DFT results

1. Cu3Se2 [R32], +3.6% biaxial strain in the (0001) plane: hybrid DFT (HSE06) density of states within about 0.2 eV of the Fermi energy 0.449 states/eV per atom